Calculated properties

With r2SCAN+rVV10//rev-vdW-DF2, we obtain for the reaction HCOOH* → CHOH* + O* on Ru(0001) precovered with 5.9 Cl per nm² (1.02 nm² cell) (remark: the same calculation in rev-vdW-DF2 missed its lab check on clean surfaces' barriers; an adsorbed state may be short-lived) a reverse activation barrier from the separately adsorbed products of 0.95 eV. Calculations on an ordered monolayer of the amine C18H39N (R-NH2 → RNH2*, R = octadecyl) on uncoated wurtzite-phase ZnO (10-10) (4.47 molecules/nm², 3 per cell) with optB88-vdW on rev-vdW-DF2 geometries (remark: this kind of calculation missed its lab check; such changes were mostly too negative) yield a change in work function on coating (the step in the vacuum level, with no band bending) of -2.60 eV. Calculations on the etch step (*Ge)GeBr3 + F(g) → *Ge• + GeBr3F(g) (F• breaking the last Ge-Ge back bond; once the site has reacted with 2 Br2) on Ge(100)-(2×1):Br with one Br on each dimer atom (periodic surface cell, 1.28 nm² in area) with r2SCAN+rVV10 (remark: not checked against measurements; includes the strain of a crowded layer) yield an adsorption energy before reaction (negative if bound) of -0.96 eV. Calculations on N on O's site in cubic Y2O3 [Ia-3] (net spin 2 μB at charge +3 and 1 μB at charge +2) with r2SCAN (remark: it has rearranged away from the named sites; one charge is never the lowest (negative U); the host also self-traps holes; from an extrapolated curve; such barriers missed their lab check, and real ones can be far lower) yield a Marcus capture barrier (hole capture at charge +2) of 0.10 eV. With ωB97M-V/SMD//B3LYP-D4, we obtain for the transition state in the aqueous cleavage of the Si-H bond of Si(CH3)3-H (a cluster model of hydrogen-rich SiC or SiCO) by HF2⁻ (3 further explicit waters, etchant at 1 mol/L, direct path with no adduct; at this point: Si-F forms, Si-H breaks and H transfer) a Si-H Wiberg bond order (bond to the leaving group) of 0.32, an intrinsic atomic orbital charge on the central Si of 1.45 e, an intrinsic atomic orbital charge on the leaving H of -0.31 e and a Si-F Wiberg bond order (forming bond) of 0.41. Calculations on [Ti(C4H3O5)(OH)3]²⁻(aq) (distorted octahedral, singlet, ligand bound by 1 alcohol O and 2 carboxyl O; ligand, in any protonation state: L-malate) with B3LYP-D4/C-PCM with no outer waters yield a O-H bond length of the most positive H of 0.969 Å, a zero-point energy of 298.8 kJ/mol and a coordination number of Ti of 6. Calculations on a surface O atom (bonded to Ti, and to Ti of the adsorbate; 0.1 Å above the adsorbate-free surface's top heavy atom; one of 2 alike) beside the adsorbed product of the step (O)2Ti(NMe2)2* + H2O → (O)2Ti(NMe2)(OH)* + HNMe2 (earlier: Ti(NMe2)4 binds at O-H and loses NMe2 as HNMe2, then the grafted group loses NMe2 as HNMe2 to another O-H) on hydroxylated anatase TiO2(001), with 4.7 terminal OH per nm² (coverage 0.78 per nm²) with r2SCAN on r2SCAN+rVV10 geometries (remark: the real surface's full reconstruction is left out; one NMe2 had taken a further hydrogen beforehand, which the equation doesn't show; the product may have lower forms) yield a Bader charge of O (ground state) of -1.10 e, a Bader charge of O (with the core hole, counting its charge) of -0.69 e and a range of the initial-state O 1s shifts over the like atoms (highest less lowest) of 0.20 eV. Calculations on substitutional F at the O site in a-InGaZnO with In:Ga:Zn = 1:3:2 (averaged across sites) with HISS + transition-state theory with r2SCAN prefactors (remark: a learned potential made the glass; not checked against measurements; a lower hop is often missed; one hop doesn't show how mobile it is) yield a log10 of the lowest-barrier hop's rate per second (charge +1, F moves to another place, at 100 °C) of -10.6, a log10 of the lowest-barrier hop's rate per second (charge +1, F moves to another place, at 250 °C) of -3.9 and a log10 of the lowest-barrier hop's rate per second (charge +1, F moves to another place, at 400 °C) of -0.2.